PBE+U run on Ba3MnTc2O9 (R-3m, rhombohedral) finished: density = 6.33 g/cm³
PBE run on hafnium germanate (I41/amd, tetragonal) finished: density = 7.29 g/cm³, energy above competing phases = 2 meV/atom, cohesive energy = 6.31 eV/atom
r²SCAN+rVV10 run on BaMn2P2 (I4/mmm, tetragonal) finished: spin polarisation of a current along its best direction = 0.0 %, largest altermagnetic splitting = 0.00 eV, mean altermagnetic splitting = 0.000 eV
r2SCAN run on Na3Ba2V2Se8 (P2) finished: largest atomic moment = 0.98 μB, magnetisation = 0.03 T, size of the spin polarisation at Fermi level = 100 %, lead of parallel spins over the best other order = 1 meV per magnetic atom